First-principles data

rev-vdW-DF2 predicts that the band of the O-H stretch of OH bonded to Hf and two Zr (one mode per cell) at the reacting site after the step O-H* + O-HfCl3* → (O)2HfCl2* + HCl (earlier: HfCl4 binds at O-H and loses Cl as HCl) on hydroxyl-covered monoclinic ZrO2(-111) with 4.5 bridged OH groups per nm² (in-plane cell area of 1.3 nm²) (remark: the product may have lower forms) has a mean length of the stretching bonds of 0.977 Å.

PBE0-D3(BJ)/SMD//B3LYP-D4 predicts that the aqueous cleavage of the Si-Si bond of SiH-Si at a corner of a ten-atom cage cut from silicon and capped with H, as on a (111) face (a cluster model of silicon) by acid hydrolysis with H3O⁺ (3 further explicit waters, etchant at 1 mol/L, direct path with no adduct) (remark: this method missed its lab check; probably too high, as the hydronium must stay beside the bond) has a Gibbs energy barrier at 25 °C (largest rise from the reactants or any minimum reached first) of 195.3 kJ/mol and a log10 of the Eyring rate per bond in s⁻¹ (25 °C, 1 mol/L of etchant) of -21.4.

RPBE predicts that ruthenium interfacial diffusion at the coincidence-lattice interface of Cu(111) against Ti(0001) (commensurate 4:3 supercell, rotated 30°, with Ti strained -0.6%/-0.6%) (remark: the same calculation in r2SCAN missed its lab check; an idealized interface; metastable, as the host can rebuild around the defect) has a migration barrier of the pair of substitutional Ru and a vacancy on Cu sites (along [-101]) of 0.92 eV and a migration barrier of the pair of substitutional Ru and a vacancy on Cu sites (along [1-21]) of 0.92 eV.

RPBE predicts that TaAl3 [I4/mmm] (D022 structure, in biaxial tension in (100), equal strains in the plane, free along its normal) (remark: past the first instability in r2SCAN) has a mean in-plane true stress (at 9% biaxial strain) of 13.9 GPa, a mean in-plane true stress (at 10% biaxial strain) of 13.9 GPa, a mean in-plane true stress (at 10.5% biaxial strain) of 13.7 GPa, a mean in-plane true stress (at 11% biaxial strain) of 13.2 GPa and a mean in-plane true stress (at 12% biaxial strain) of 7.51 GPa.